An In atom (neighbours O at 2.10, 2.12, 2.16, 2.23, 2.24 and 2.41 Å; nearest metal Zn at 2.95 Å; 4.71 Å from the defect) at an O vacancy (charge +1; the missing O was bonded to 1 Ga and 3 Zn; nearest metals Ga at 1.8 Å, Zn at 2.1 Å, Zn at 2.9 Å, Zn at 3.1 Å and Ga at 3.3 Å) in amorphous phase of InGaZnO$_{4}$ (3 K/ps quench) was studied in LAK on r2SCAN geometries (remark: a learned potential made the glass; it may ionize in a larger cell; this form is never the stable one in HSE06), where its net s spin on the atom (in its PAW sphere) equals 0.002 electrons, its net p spin on the atom (in its PAW sphere) equals 0.001 electrons and its net d spin on the atom (in its PAW sphere) equals 0.000 electrons.

Within HSE06 on r2SCAN geometries, a Ga atom (neighbours O at 1.88, 1.90, 1.98, 1.98 and 2.01 Å; nearest metal Ga at 2.88 Å; 4.74 Å from the defect) at an O vacancy holding one H (charge 0; as H on metal; the missing O was bonded to 3 Ga; nearest metals Ga at 1.9 Å, Ga at 1.9 Å, Ga at 2.0 Å, Ga at 3.1 Å and Ga at 3.6 Å) in amorphous indium-gallium oxide (1:5 In:Ga) (remark: a learned potential made the glass; this form is never the stable one in HSE06) is found to have a net s spin on the atom (in its PAW sphere) of 0.002 electrons, a net p spin on the atom (in its PAW sphere) of 0.001 electrons and a net d spin on the atom (in its PAW sphere) of 0.000 electrons.

Within HSE06 on r2SCAN geometries, a Ga atom (neighbours O at 1.84, 1.85, 1.88 and 1.94 Å; nearest metal Ga at 2.75 Å; 2.06 Å from the defect) at an O vacancy (charge +1; the missing O was bonded to 3 Ga; nearest metals Ga at 1.9 Å, Ga at 2.1 Å, Ga at 2.4 Å, Ga at 2.8 Å and Zn at 3.1 Å) in amorphous gallium-zinc oxide (2:1 Ga:Zn) (remark: a learned potential made the glass; this form is never the stable one in HSE06) is found to have a net s spin on the atom (in its PAW sphere) of 0.008 electrons, a net p spin on the atom (in its PAW sphere) of 0.015 electrons and a net d spin on the atom (in its PAW sphere) of 0.011 electrons.

An O atom (neighbours In at 2.12 Å (which has 6 O), In at 2.14 Å (6 O), In at 2.18 Å (6 O); 2.84 Å from the defect) at an O vacancy (charge +1; the missing O was bonded to 2 In and 1 Ga; nearest metals Ga at 1.7 Å, In at 2.0 Å, In at 2.1 Å, In at 3.1 Å and Ga at 3.2 Å) in amorphous In-Ga-Zn oxide (In:Ga:Zn = 4:2:3) was studied in r2SCAN meta-GGA (remark: a learned potential made the glass; this form is never the stable one in HSE06), where its net s spin on the atom (in its PAW sphere) equals 0.005 electrons and its net p spin on the atom (in its PAW sphere) equals 0.043 electrons.

Within LAK on r2SCAN geometries, a Ga atom (neighbours O at 1.81, 1.84, 1.87 and 1.91 Å; nearest metal Ga at 2.77 Å; 3.61 Å from the defect) at an O vacancy (charge +1; the missing O was bonded to 3 Ga; nearest metals Ga at 1.9 Å, Ga at 1.9 Å, Ga at 2.1 Å, Ga at 3.5 Å and Ga at 3.6 Å) in amorphous mixed oxide of indium, gallium and zinc in the atomic proportions 1:3:2 (remark: a learned potential made the glass; this form is never the stable one in HSE06) is found to have a net s spin on the atom (in its PAW sphere) of 0.005 electrons, a net p spin on the atom (in its PAW sphere) of 0.006 electrons and a net d spin on the atom (in its PAW sphere) of 0.001 electrons.

A Zn atom (neighbours O at 1.87, 1.88 and 1.94 Å; H at 1.66 Å; nearest metal Zn at 3.06 Å; 1.66 Å from the defect) at interstitial H (charge 0; as H on metal; nearest metals Zn at 1.7 Å, Zn at 1.7 Å, Zn at 2.8 Å, Zn at 3.0 Å and Zn at 3.1 Å) in amorphous In-Ga-Zn oxide (In:Ga:Zn = 1:3:6) was studied in LAK on r2SCAN geometries (remark: a learned potential made the glass; the structure isn't a minimum in HSE06; this form is never the stable one in HSE06), where its net s spin on the atom (in its PAW sphere) equals -0.008 electrons, its net p spin on the atom (in its PAW sphere) equals 0.015 electrons and its net d spin on the atom (in its PAW sphere) equals 0.059 electrons.

Within LAK on r2SCAN geometries, an O atom (neighbours Zn at 1.87 Å (which has 3 O), Zn at 1.93 Å (3 O), Zn at 2.00 Å (4 O); 3.11 Å from the defect) at an O vacancy (charge +1; the missing O was bonded to 4 Zn; nearest metals Zn at 1.9 Å, Zn at 1.9 Å, Zn at 2.0 Å, Zn at 2.1 Å and Zn at 3.5 Å) in amorphous In-Zn oxide (In:Zn = 1:5) (remark: a learned potential made the glass; it may ionize in a larger cell; this form is never the stable one in HSE06) is found to have a net s spin on the atom (in its PAW sphere) of 0.007 electrons and a net p spin on the atom (in its PAW sphere) of 0.056 electrons.

Within r2SCAN meta-GGA, an In atom (neighbours O at 2.02, 2.11, 2.13, 2.17 and 2.45 Å; nearest metal In at 3.24 Å; 4.25 Å from the defect) at an O vacancy (charge +1; the missing O was bonded to 2 In and 1 Ga; nearest metals Ga at 1.9 Å, In at 2.2 Å, In at 2.6 Å, In at 3.5 Å and In at 3.7 Å) in amorphous mixed oxide of indium, gallium and zinc in the atomic proportions 3:1:1 (remark: a learned potential made the glass; it may ionize in a larger cell; this form is never the stable one in HSE06) is found to have a net s spin on the atom (in its PAW sphere) of 0.013 electrons, a net p spin on the atom (in its PAW sphere) of 0.004 electrons and a net d spin on the atom (in its PAW sphere) of 0.001 electrons.

A Ga atom (neighbours O at 1.83 and 1.89 Å; H at 1.56 Å; nearest metal Zn at 2.54 Å; 1.56 Å from the defect) with the most spin in its sphere at an O vacancy holding one H (charge 0; as H on metal; the missing O was bonded to 1 Ga and 2 Zn; nearest metals Ga at 1.6 Å, Zn at 1.7 Å, Zn at 2.3 Å, Ga at 3.2 Å and Ga at 3.4 Å) in amorphous Ga-Zn oxide (Ga:Zn = 1:1) was studied in r2SCAN meta-GGA (remark: a learned potential made the glass; this form is never the stable one in HSE06), where its net s spin on the atom (in its PAW sphere) equals 0.036 electrons, its net p spin on the atom (in its PAW sphere) equals 0.114 electrons and its net d spin on the atom (in its PAW sphere) equals 0.013 electrons.

Within LAK on r2SCAN geometries, an O atom (neighbours Ga at 1.87 Å (which has 4 O), Ga at 1.91 Å (4 O), Ga at 1.98 Å (4 O); H at 2.28 Å; 2.28 Å from the defect) at interstitial H (charge 0; as H on metal; nearest metals Ga at 2.1 Å, Ga at 2.5 Å, In at 2.5 Å, Ga at 2.6 Å and Ga at 3.1 Å) in amorphous indium-gallium oxide (1:2 In:Ga) (remark: a learned potential made the glass; this form is never the stable one in HSE06) is found to have a net s spin on the atom (in its PAW sphere) of 0.004 electrons and a net p spin on the atom (in its PAW sphere) of 0.064 electrons.

Within r2SCAN meta-GGA, a Zn atom (neighbours O at 1.94, 1.95 and 2.06 Å; nearest metal Zn at 2.71 Å; 1.71 Å from the defect) at an O vacancy (charge +1; the missing O was bonded to 1 In and 2 Zn; nearest metals Zn at 1.6 Å, Zn at 1.7 Å, Zn at 2.7 Å, In at 3.0 Å and In at 3.1 Å) in amorphous mixed oxide of indium, gallium and zinc in the atomic proportions 1:1:4 (remark: a learned potential made the glass; it may ionize in a larger cell; this form is never the stable one in HSE06) is found to have a net s spin on the atom (in its PAW sphere) of 0.050 electrons, a net p spin on the atom (in its PAW sphere) of 0.046 electrons and a net d spin on the atom (in its PAW sphere) of 0.014 electrons.

A Ga atom (neighbours O at 1.83, 1.92 and 1.96 Å; H at 2.19 Å; nearest metal Ga at 2.87 Å; 1.34 Å from the defect) with the most spin in its sphere at an O vacancy holding one H (charge 0; as H on metal; the missing O was bonded to 3 Ga; nearest metals Ga at 1.3 Å, Ga at 1.7 Å, Ga at 2.8 Å, Ga at 3.3 Å and Ga at 3.5 Å) in amorphous gallium-zinc oxide (5:1 Ga:Zn) was studied in HSE06 on r2SCAN geometries (remark: a learned potential made the glass; this form is never the stable one in HSE06), where its net s spin on the atom (in its PAW sphere) equals 0.091 electrons, its net p spin on the atom (in its PAW sphere) equals 0.076 electrons and its net d spin on the atom (in its PAW sphere) equals 0.010 electrons.

A Ga atom (neighbours O at 1.90, 1.92, 1.93, 2.00, 2.00 and 2.21 Å; nearest metal Ga at 2.87 Å; 4.72 Å from the defect) at an O vacancy (charge +1; the missing O was bonded to 3 Ga; nearest metals Ga at 1.8 Å, Ga at 1.9 Å, Ga at 2.2 Å, Ga at 3.4 Å and Ga at 3.5 Å) in amorphous Ga$_{2}$O$_{3}$ (a-Ga$_{2}$O$_{3}$) was studied in HSE06 on r2SCAN geometries (remark: a learned potential made the glass; this form is never the stable one in HSE06), where its net s spin on the atom (in its PAW sphere) equals 0.002 electrons, its net p spin on the atom (in its PAW sphere) equals 0.002 electrons and its net d spin on the atom (in its PAW sphere) equals 0.001 electrons.

A Ga atom (neighbours O at 1.86, 1.89 and 1.91 Å; nearest metal Ga at 3.13 Å; 1.99 Å from the defect) with the most spin in its sphere at an O vacancy (charge +1; the missing O was bonded to 3 Ga; nearest metals Ga at 2.0 Å, Ga at 2.0 Å, Ga at 2.4 Å, In at 3.4 Å and Ga at 3.7 Å) in amorphous In-Ga oxide (In:Ga = 1:1) was studied in r2SCAN meta-GGA (remark: a learned potential made the glass; it may ionize in a larger cell; this form is never the stable one in HSE06), where its net s spin on the atom (in its PAW sphere) equals 0.174 electrons, its net p spin on the atom (in its PAW sphere) equals 0.117 electrons and its net d spin on the atom (in its PAW sphere) equals -0.001 electrons.

A Ga atom (neighbours O at 1.81, 1.84, 1.89 and 1.95 Å; nearest metal Zn at 2.79 Å; 4.02 Å from the defect) at an O vacancy holding one H (charge 0; as H on metal; the missing O was bonded to 1 Ga and 2 Zn; nearest metals Ga at 1.8 Å, Zn at 1.9 Å, Zn at 2.1 Å, Zn at 3.0 Å and Ga at 3.4 Å) in amorphous gallium-zinc oxide (1:2 Ga:Zn) was studied in HSE06 on r2SCAN geometries (remark: a learned potential made the glass; this form is never the stable one in HSE06), where its net s spin on the atom (in its PAW sphere) equals -0.001 electrons, its net p spin on the atom (in its PAW sphere) equals -0.002 electrons and its net d spin on the atom (in its PAW sphere) equals 0.001 electrons.

Within HSE06 on r2SCAN geometries, an O atom (neighbours Zn at 1.89 Å (which has 3 O), Zn at 1.99 Å (3 O), Zn at 1.99 Å (4 O), Zn at 2.05 Å (4 O); 2.97 Å from the defect) at an O vacancy (charge +1; the missing O was bonded to 5 Zn; nearest metals Zn at 2.2 Å, Zn at 2.2 Å, Zn at 2.3 Å, Zn at 2.4 Å and Zn at 2.7 Å) in amorphous gallium-zinc oxide (1:5 Ga:Zn) (remark: a learned potential made the glass; it may ionize in a larger cell; this form is never the stable one in HSE06) is found to have a net s spin on the atom (in its PAW sphere) of 0.009 electrons and a net p spin on the atom (in its PAW sphere) of 0.044 electrons.

A Ga atom (neighbours O at 1.86, 1.86, 1.87 and 1.92 Å; H at 1.99 Å; nearest metal Zn at 2.89 Å; 1.99 Å from the defect) at interstitial H (charge 0; as H on metal; nearest metals Zn at 1.7 Å, Ga at 2.0 Å, In at 2.9 Å, In at 3.0 Å and Ga at 3.2 Å) in amorphous mixed oxide of indium, gallium and zinc in the atomic proportions 2:1:2 was studied in HSE06 on r2SCAN geometries (remark: a learned potential made the glass; the structure isn't a minimum in HSE06; this form is never the stable one in HSE06), where its net s spin on the atom (in its PAW sphere) equals -0.008 electrons, its net p spin on the atom (in its PAW sphere) equals -0.010 electrons and its net d spin on the atom (in its PAW sphere) equals 0.007 electrons.

An In atom (neighbours O at 2.05, 2.14, 2.16, 2.16 and 2.26 Å; nearest metal Ga at 2.97 Å; 2.91 Å from the defect) at interstitial H (charge 0; as H on metal; nearest metals Ga at 1.7 Å, Ga at 2.7 Å, In at 2.9 Å, Ga at 3.0 Å and Ga at 3.1 Å) in amorphous mixed oxide of indium, gallium and zinc in the atomic proportions 1:2:1 was studied in LAK on r2SCAN geometries (remark: a learned potential made the glass; this form is never the stable one in HSE06), where its net s spin on the atom (in its PAW sphere) equals -0.001 electrons, its net p spin on the atom (in its PAW sphere) equals -0.002 electrons and its net d spin on the atom (in its PAW sphere) equals 0.000 electrons.

Within HSE06 on r2SCAN geometries, an In atom (neighbours O at 2.11, 2.14, 2.16, 2.17 and 2.30 Å; nearest metal Zn at 3.02 Å; 2.6 Å from the defect) at an O vacancy (charge +1; the missing O was bonded to 1 In and 3 Zn; nearest metals Zn at 1.9 Å, Zn at 2.0 Å, Zn at 2.4 Å, In at 2.6 Å and Zn at 3.1 Å) in amorphous indium-zinc oxide (1:3 In:Zn) (remark: a learned potential made the glass; it may ionize in a larger cell; this form is never the stable one in HSE06) is found to have a net s spin on the atom (in its PAW sphere) of 0.005 electrons, a net p spin on the atom (in its PAW sphere) of 0.001 electrons and a net d spin on the atom (in its PAW sphere) of 0.002 electrons.

A Zn atom (neighbours O at 1.96, 1.98, 1.99 and 2.07 Å; nearest metal In at 2.98 Å; 2.23 Å from the defect) at an O vacancy (charge +1; the missing O was bonded to 1 Ga and 3 Zn; nearest metals Ga at 1.8 Å, Zn at 2.1 Å, Zn at 2.2 Å, Zn at 2.2 Å and In at 2.9 Å) in amorphous mixed oxide of indium, gallium and zinc in the atomic proportions 1:1:2 was studied in r2SCAN meta-GGA (remark: a learned potential made the glass; it may ionize in a larger cell; this form is never the stable one in HSE06), where its net s spin on the atom (in its PAW sphere) equals 0.005 electrons, its net p spin on the atom (in its PAW sphere) equals 0.004 electrons and its net d spin on the atom (in its PAW sphere) equals 0.007 electrons.

Within LAK on r2SCAN geometries, an O atom (neighbours Zn at 1.93 Å (which has 5 O), Zn at 2.00 Å (4 O), Zn at 2.03 Å (4 O), In at 2.18 Å (4 O); 3.02 Å from the defect) at an O vacancy (charge +1; the missing O was bonded to 1 In and 2 Zn; nearest metals Zn at 1.9 Å, In at 2.0 Å, Zn at 2.9 Å, Zn at 3.3 Å and Zn at 3.4 Å) in amorphous indium-zinc oxide (1:2 In:Zn) (remark: a learned potential made the glass; it may ionize in a larger cell; this form is never the stable one in HSE06) is found to have a net s spin on the atom (in its PAW sphere) of 0.007 electrons and a net p spin on the atom (in its PAW sphere) of 0.068 electrons.